| Formula | Symmetry | System | Functional | Remark | Result | experiment |
|---|---|---|---|---|---|---|
| CaSn2Se2S | Amm2, No. 38 | - | DFT (PBEsol) | - | heat of formation -1.0 eV/atom | - |
| ordered Sn0.3Ge0.1Si0.6 | R3m, No. 160 | - | PET-MAD-S 1.6+D3(BJ) (machine-learned potential) | - | lowest optical phonon frequency at Γ (imaginary shown as negative) 40.07 1/cm | - |
| CoPdNi2 | R3m, No. 160 | -1.2% biaxial strain in the (0001) plane | DFT (PBEsol) | without LO-TO splitting | top zone-centre optical mode 308 1/cm | - |
| BaCuGaSn2 | I4mm, No. 107 | on the lattice of BaPtGaSn2 | r2SCAN meta-GGA | - | product of resistivity and electron mean free path along the c direction 28.68 10⁻¹⁶ Ω m² | - |
| MnCuZn6 | P4/mmm, No. 123 | - | DFT (PBEsol) | doubtful: it relaxed to a cell whose proportions differ from the given one's by over 8% | total magnetic moment per atom 0.4 μB per atom | - |
| Sr2PtCo3 | R-3m, No. 166 | - | DFT (PBEsol) | - | total magnetic moment per atom 0.6 μB per atom | - |
| Sn2CGe | I-42d | - | r2SCAN meta-GGA | - | ρ_calc 6.196 g cm⁻³; mean nearest-neighbour distance 2.331 Å; length of lattice vector a 5.621 Å; unit-cell edge length c 10.93 Å; ⟨d⟩ from the Sn site to its 2 NNs 2.236 Å | - |
| Al5N4P | Imm2, No. 44 | - | DFT (PBEsol) | - | bulk modulus B_0 162 GPa | - |
| Ti5Mo | Cmmm | on the lattice of V5Mo | PET-OMat-S (machine-learned potential) | without LO-TO splitting | top zone-centre optical mode 315 1/cm | - |
| elemental selenium | P3121, No. 152 | - | rev-vdW-DF2 | - | lowest optical phonon frequency at Γ (imaginary shown as negative) 121.9 1/cm; lattice thermal conductivity (κ_xx + κ_yy + κ_zz)/3 at room temperature 2.908 W/m-K; κ_lat ⊥ c at room temperature 1.735 W/m-K; κ_L along the c axis at room temperature 5.256 W/m-K; directionally averaged lattice thermal conductivity at room temperature without isotope scattering 2.967 W/m-K | thermal conductivity = 2.04 W/(m K) (300 K), thermal conductivity = 1.31 W/(m K) (gray, in the basal plane, 300 K), thermal conductivity = 4.52 W/(m K) (A8, along c) |
| Rb3AsSe4 | I-43m, No. 217 | - | vdW-DF2 | - | conduction-band effective mass 0.80 m_0 | - |
| ordered Zr0.5Ti0.5NiGe2 | P4mm, No. 99 | - | MACE-MPA-0 (machine-learned potential) | - | lowest optical phonon frequency at Γ (imaginary shown as negative) 87.04 1/cm | - |
| Cs2TaOBr4Cl | I4mm, No. 107 | - | MACE-MPA-0 (machine-learned potential) | - | Γ-point frequency of the computational cell's topmost phonon branch 924.7 1/cm; mixing energy relative to Cs2TaOCl5 and Cs2TaOBr5 in the I4mm structure 3.714 meV/atom | - |
| digold sulfide | Pn-3m, No. 224 | +0.8% uniaxial strain along [111] | HSE06 hybrid DFT | - | calculated E_g^dir 3.005 eV; energy difference ΔE with respect to the unstrained lattice 0.111 meV/atom; uniaxial normal stress (compression negative) 0.183 GPa | - |
| CsLiZnSe2 | I-4m2, No. 119 | - | r2SCAN meta-GGA | doubtful | κ_L along the c axis at room temperature 1.280 W/m-K | - |
| Li3Cu | Fm-3m, No. 225 | - | r2SCAN meta-GGA | - | ρ_calc 2.319 g cm⁻³; mean nearest-neighbour distance 2.697 Å; length of lattice vector a 6.228 Å; ⟨d⟩ from the Cu site to its 8 NNs 2.697 Å | - |
| TaW2 | Fd-3m, No. 227 | on the lattice of TaV2 | HSE06 hybrid DFT | - | calculated band gap E_g 0.0 eV | - |
| ordered Nb0.5Ta0.5C | P4mm, No. 99 | - | MS2 | doubtful: it includes the strain energy of another functional's geometry | heat of formation -0.6 eV/atom | - |
| SrYAl2 | Amm2, No. 38 | on the lattice of SrCaAl2 | DFT (PBEsol) | - | DOS near E_F (about ±0.2 eV) 0.719 states/eV per atom; mean Fermi velocity ⟨v_F⟩ 3.251 10⁵ m/s; ħω_p (directional average) 2.833 eV; ρ_0λ averaged over transport directions 24.00 10⁻¹⁶ Ω m² | - |
| Gd3YO | Pm-3m, No. 221 | at 0.5 GPa | DFT (PBEsol) | - | volume 23 Å^3/atom | - |
| LiAg3In2Cl6 | C2 | - | r2SCAN meta-GGA | - | calculated band gap E_g 2.7 eV | - |
| HfGaAl | P-6m2, No. 187 | - | MS1 | - | DOS near E_F (about ±0.2 eV) 0.440 states/eV per atom; mean Fermi velocity ⟨v_F⟩ 6.178 10⁵ m/s | - |
| Ti4Ta4SiGe3 | Amm2 | -1.2% biaxial strain in the (100) plane | MACE-MPA-0 (machine-learned potential) | - | volume 17 Å^3/atom | - |
| VMo2B2 | P4/mbm | - | PET-OMAD-S (machine-learned potential) | without LO-TO splitting | top zone-centre optical mode 672 1/cm | - |
| B2AsN | P-4m2 | at 8 GPa | DFT (PBEsol) | - | volume 9 Å^3/atom | - |
| AlLa2Y | P4mm, No. 99 | - | DFT-LDA | doubtful: it relaxed to a cell whose proportions differ from the given one's by over 8% | DOS near E_F (about ±0.2 eV) 1.026 states/eV per atom; mean Fermi velocity ⟨v_F⟩ 2.917 10⁵ m/s | - |
| Pt2AgZn | P4/mmm, No. 123 | at 6 GPa | DFT (PBEsol) | doubtful | mean Fermi velocity ⟨v_F⟩ 9.397 10⁵ m/s | - |
| Ti5MoC3N3 | P3m1 | - | r2SCAN meta-GGA | - | volume 10 Å^3/atom | - |
| LaGe5 | Immm | +1.5% biaxial strain in the (100) plane | DFT (PBEsol) | - | volume 21 Å^3/atom | - |
| Nb3WS8 | R-3m, No. 166 | - | rVV10 | - | elastic modulus C33 60.29 GPa; elastic modulus C44 5.57 GPa; Γ-point frequency of the computational cell's topmost phonon branch 382.8 1/cm; isotropic Poisson ratio (VRH) 0.297 | - |
| Ti3Ir2Pt | P4/mmm, No. 123 | -1.2% biaxial strain in the (001) plane | DFT (PBEsol) | without LO-TO splitting | top zone-centre optical mode 298 1/cm | - |
| Ca2FeO3 | Immm, No. 71 | - | HSE06 hybrid DFT | doubtful; without LO-TO splitting | top zone-centre optical mode 687 1/cm | - |